{"formula": "Fd-3m carbon(111)/P63mc magnesium telluride (10-10) interface", "xc": "r²SCAN+rVV10", "shortest distance across [Å]": 2.16}
{"formula": "I4/mcm Ir3Si(001) on Pa-3 SrN2O6(100)", "xc": "r²SCAN+rVV10", "shortest distance across [Å]": 1.62, "interface dipole [eV]": -0.25}